Crystal  Symmetry  Case  Functional  Remark  Result
one Zn atom on a free-standing trigonal-prismatic (1H) MoSe$_{2}$ monolayer missing one Se atom from its upper face  -  -  HSE06+rVV10 on r2SCAN+rVV10 geometries  the same calculation in r2SCAN+rVV10 missed its lab check  −ΔE$_{ads}$ at the most stable site, relative to the free atom 1.62 eV; saddle-point energy for passing through, measured from the free-atom limit 2.34 eV; energy relative to an adatom on the pristine sheet at its deepest site -1.39 eV; energy change from an adatom on the pristine sheet to the transition state for crossing the sheet 2.57 eV
one Al atom on free-standing pristine monolayer 1T-PtS2  -  -  HSE06+rVV10 on r2SCAN+rVV10 geometries  the same calculation in r2SCAN+rVV10 missed its lab check  −ΔE$_{ads}$ at the most stable site, relative to the free atom 4.46 eV; saddle-point energy for passing through, measured from the free-atom limit -1.59 eV
one Li atom on a substrate-free GaSe single layer with an isolated Se vacancy in the uppermost Se plane  -  -  HSE06+rVV10 on r2SCAN+rVV10 geometries  the same calculation in r2SCAN+rVV10 missed its lab check; a site away from the opening is lower  −ΔE$_{ads}$ at the most stable site, relative to the free atom 2.14 eV; energy relative to an adatom on the pristine sheet at its deepest site -1.22 eV
isolated Ga atom on unsupported graphene with a 21.8° tilt GB made up of five- and seven-membered rings  -  -  r2SCAN+rVV10  this method missed its lab check  −ΔE$_{ads}$ at the most stable site, relative to the free atom 1.67 eV; saddle-point energy for passing through, measured from the free-atom limit 5.54 eV; most favorable site energy measured from bulk gallium 1.36 eV; E$_{TS}$ for penetration vs. bulk Ga 8.57 eV; energy relative to an adatom on the pristine sheet at its deepest site -0.69 eV; energy change from an adatom on the pristine sheet to the transition state for crossing the sheet 6.52 eV
one nickel atom on an unsupported 1T-HfSe$_{2}$ monolayer with two selenium vacancies, one on each side, at the closest possible distance  -  -  rev-vdW-DF2 on r2SCAN+rVV10 geometries  the same calculation in r2SCAN+rVV10 missed its lab check; the empty opening is metastable  −ΔE$_{ads}$ at the most stable site, relative to the free atom 5.39 eV; saddle-point energy for passing through, measured from the free-atom limit -4.45 eV; energy relative to an adatom on the pristine sheet at its deepest site -1.13 eV; energy change from an adatom on the pristine sheet to the transition state for crossing the sheet -0.19 eV
isolated Co atom on substrate-free 1H-MoSe$_{2}$ single layer with a through-thickness Se divacancy, one Se atom missing from each face at the same lateral site  -  -  RPBE on r2SCAN+rVV10 geometries  the same calculation in r2SCAN+rVV10 missed its lab check  −ΔE$_{ads}$ at the most stable site, relative to the free atom 2.73 eV; saddle-point energy for passing through, measured from the free-atom limit -1.63 eV; energy relative to an adatom on the pristine sheet at its deepest site -1.15 eV; energy change from an adatom on the pristine sheet to the transition state for crossing the sheet -0.05 eV
Cu  Fm-3m  Ru-N pair (Ru on Cu's site and interstitial N), 108-site supercell, 4.08 Å apart, sharing 1 host neighbour, N beside 6 Cu  DFT (r2SCAN)  not checked against measurements; may not be converged with the k-mesh  binding energy of the complex (positive if association is favoured) 0.018 eV
isolated N atom on a free-standing pristine graphene sheet  -  -  RPBE-D3(0) on r2SCAN+rVV10 geometries  barely checked against measurements  energy required to remove the atom from its most stable site to the free-atom state 0.65 eV; energy relative to ½ N2 (at its deepest site) 4.38 eV